Calculated properties

* clean (110) surface of molybdenum, I atom (bonded to Hf, and to 3 Mo of the surface; one of 3 alike) of intact adsorbed HfI4, coverage = 0.89/nm2: PBEsol ΔSCF on r2SCAN+rVV10 geometries (remark: its lab check passed, but had no case like this; partly dissociated, with a bond stretched by over 18%) I 3d5/2 BE (vs. E_F, one-point calibration to experiment) 620.54 eV
* dehydrated a-SiO2 surface carrying free OH groups (1.4 per nm²) alongside strained, exposed Si atoms, I atom (in HI2Si; bonded to Si; one of 2 alike) of reacted SiH2I2 (split into HI2Si (on O) and H (on Si)), coverage = 0.69/nm2: r2SCAN ΔSCF on r2SCAN+rVV10 geometries (remark: its lab check passed, but had no case like this; one small patch, and a learned potential made the glass; the surface is metastable, as it has a lower form; other products may be lower) I 3d5/2 binding energy (referenced to the vacuum level of the adsorbate-free surface, calibrated to one measured line) 625.97 eV
* Si(100)-2×1 surface saturated with H–Si–Si–OH dimers, all oriented the same way within a row, I atom (bonded to Hf; one of 4 alike) of intact adsorbed HfI4, coverage = 0.85/nm2: PBEsol ΔSCF on r2SCAN+rVV10 geometries (remark: its lab check passed, but had no case like this) I 3d5/2 binding energy (referenced to the vacuum level of the adsorbate-free surface, calibrated to one measured line) 624.12 eV
* clean (111) surface of copper, I atom (bonded to 3 Cu of the surface; one of 2 alike) of intact adsorbed SiH2I2, coverage = 1.14/nm2: RPBE ΔSCF on r2SCAN+rVV10 geometries (remark: its lab check passed, but had no case like this; partly dissociated, with a bond stretched by over 18%; at best metastable, as a reacted form is lower) I 3d5/2 BE (vs. E_F, one-point calibration to experiment) 619.73 eV